Computed values

[r²SCAN] tetragonal Zn3Ga2Ge3N8 in P-4: lattice parameter along the a axis = 4.533 Å, c-axis length = 8.855 Å